DFT results

Ba3H5I (Cmcm) / r2SCAN / Ba–H nearest-neighbor distance: 2.60 Å / minimum H–H interatomic distance: 2.82 Å / Ba–I nearest-neighbor distance: 3.62 Å
cesium potassium gold oxide Cs4K3Au3O2 (Immm) / r2SCAN / K–O nearest-neighbor distance: 2.64 Å / Cs–O nearest-neighbor distance: 2.76 Å / Cs–Au nearest-neighbor distance: 3.65 Å
lanthanum nickel germanide La2NiGe2 (C2/m) / r2SCAN / Ni–Ge nearest-neighbor distance: 2.42 Å / La–Ge nearest-neighbor distance: 3.07 Å
Cs3Ca2Br4Cl3 (Immm) / r2SCAN+rVV10 / Ca–Cl nearest-neighbor distance: 2.68 Å / Ca–Br nearest-neighbor distance: 2.82 Å / Cs–Br nearest-neighbor distance: 3.56 Å
potassium thallium rhodium chloride K2TlRhCl6 (R-3) / r2SCAN+rVV10 / Rh–Cl nearest-neighbor distance: 2.35 Å / Tl–Cl nearest-neighbor distance: 3.02 Å / K–Cl nearest-neighbor distance: 3.15 Å
LaRhPtIn2 (P4/nmm) / r2SCAN / Pt–In nearest-neighbor distance: 2.62 Å / Rh–In nearest-neighbor distance: 2.62 Å / La–Rh nearest-neighbor distance: 3.39 Å
Mg2Pt2Zn3 intermetallic (C2/m) / r2SCAN / minimum Zn–Zn interatomic distance: 2.62 Å / Pt–Zn nearest-neighbor distance: 2.65 Å / minimum Mg–Mg interatomic distance: 2.71 Å
C13H10N4 (Cc) / r2SCAN+rVV10 / C–H nearest-neighbor distance: 1.08 Å / C–N nearest-neighbor distance: 1.16 Å / minimum N–N interatomic distance: 1.31 Å / minimum C–C interatomic distance: 1.38 Å
Ag3InCl2F6 (C2/m) / r2SCAN / In–F nearest-neighbor distance: 2.07 Å / Ag–F nearest-neighbor distance: 2.37 Å / Ag–Cl nearest-neighbor distance: 2.43 Å
CsFeBP2O8(OH) (P2_1/c) / r2SCAN+U / H–O nearest-neighbor distance: 0.96 Å / B–O nearest-neighbor distance: 1.46 Å / P–O nearest-neighbor distance: 1.51 Å / Fe–O nearest-neighbor distance: 1.94 Å / Cs–O nearest-neighbor distance: 3.08 Å
Sc2ZrIr9 intermetallic (P4/mmm) / r2SCAN / minimum Ir–Ir interatomic distance: 2.77 Å / Sc–Ir nearest-neighbor distance: 2.77 Å / Zr–Ir nearest-neighbor distance: 2.78 Å
lithium calcium hafnium selenide Li2CaHfSe4 (P2/m) / r2SCAN / Hf–Se nearest-neighbor distance: 2.66 Å / Li–Se nearest-neighbor distance: 2.72 Å / Ca–Se nearest-neighbor distance: 2.87 Å
SbTe3 (Pmmm) / r2SCAN+rVV10 / minimum Sb–Sb interatomic distance: 3.06 Å / minimum Te–Te interatomic distance: 3.06 Å
vanadium tungsten boride VW2B2 (P4/mbm) / r2SCAN / minimum B–B interatomic distance: 1.90 Å / W–B nearest-neighbor distance: 2.33 Å / V–B nearest-neighbor distance: 2.36 Å
Mg3IrPd2 (Cmmm) / r2SCAN / Mg–Ir nearest-neighbor distance: 2.67 Å / Mg–Pd nearest-neighbor distance: 2.68 Å
La2Pd3AuSn4 intermetallic (P-4m2) / r2SCAN / Pd–Sn nearest-neighbor distance: 2.61 Å / Au–Sn nearest-neighbor distance: 2.72 Å / La–Sn nearest-neighbor distance: 3.48 Å
MgCr3(SO4)6 (P1) / r2SCAN+U / S–O nearest-neighbor distance: 1.41 Å / Cr–O nearest-neighbor distance: 1.88 Å / Mg–O nearest-neighbor distance: 1.92 Å
ordered W0.2Mo0.8 (I4/m) / r2SCAN / minimum Mo–Mo interatomic distance: 2.73 Å / W–Mo nearest-neighbor distance: 2.73 Å
Ba2LaGeSe5 (Cmc2_1) / r2SCAN+rVV10 / Ge–Se nearest-neighbor distance: 2.38 Å / La–Se nearest-neighbor distance: 2.87 Å / Ba–Se nearest-neighbor distance: 3.26 Å
CaMg2 intermetallic (Fd-3m) / r2SCAN / minimum Mg–Mg interatomic distance: 3.11 Å / Ca–Mg nearest-neighbor distance: 3.64 Å
iron tantalum oxide Fe2Ta2O7 (C2/m) / r2SCAN+U / Ta–O nearest-neighbor distance: 1.85 Å / Fe–O nearest-neighbor distance: 2.08 Å
barium zinc silicide Ba3ZnSi3 (Imm2) / r2SCAN / Zn–Si nearest-neighbor distance: 2.47 Å / minimum Si–Si interatomic distance: 2.51 Å / Ba–Si nearest-neighbor distance: 3.41 Å / Ba–Zn nearest-neighbor distance: 3.45 Å
SrHClF2 (P2_1/m) / r2SCAN / H–F nearest-neighbor distance: 1.02 Å / Sr–F nearest-neighbor distance: 2.52 Å / Sr–Cl nearest-neighbor distance: 2.92 Å
C8H7NO2 (P2_1) / r2SCAN+rVV10 / H–N nearest-neighbor distance: 1.02 Å / C–H nearest-neighbor distance: 1.08 Å / C–O nearest-neighbor distance: 1.23 Å / C–N nearest-neighbor distance: 1.35 Å / minimum C–C interatomic distance: 1.37 Å